Formula  Symmetry  Case  Theory  Work function [eV]
Sc-V compound ScV2  I4/mmm, #139  (101) slab, 9.0 Å thin film  rev-vdW-DF2  3.76
Pd3S2  R32  (0001) surface, 10.3 Å film  DFT-r2SCAN  5.50
Na4BaAs2 (sodium barium arsenide)  R-3m, #166  (10-11) slab, 12.8 Å thin film  DFT-PBEsol  2.10
Zr-Mo-Rh compound Zr5MoRh4  P4/mmm, #123  (110) slab, 9.3 Å thin film  vdW-DF2  3.70
Ta-Pt compound TaPt2  -  (001) film, film thickness ~10 Å  optB86b-vdW  5.13
Ba-Zn compound BaZn  -  (110) film, approx. thickness 11 Å, Ca instead of the outermost Ba  MS-PBEl  2.88
Nb2Si  I4/mcm  (100) surface, 12.3 Å film  r2SCAN+SOC  3.58
ordered Sr0.25Ca0.75Cu  P3m1, #156  (11-20) slab, 6.2 Å thin film  DFT-PBEsol  3.18
Mg3Pt2PdGa3  P-62m  (10-10) surface, 18.1 Å film  DFT-PBEsol  3.99
Ba-Zn compound Ba2Zn  I4/mmm, #139  (110) slab, 11.5 Å thin film  DFT-HSE06  2.47
vanadium phosphide (VP)  I4_1md, #109  (110) slab, 13.3 Å thin film  DFT-r2SCAN  4.21
Y-Ir-In compound Y2IrIn  P4/mmm, #123  (110) slab, 4.9 Å thin film  BEEF-vdW  3.49